Calculated properties

CHCCHCHC adsorbed on Pt(111); rev-vdW-DF2; nearest-neighbour C_ads–Pt_surf distance: 2.00 Å; max. C-C bond length (adsorbate): 1.43 Å; length of the longest C-H bond within the adsorbed species: 1.10 Å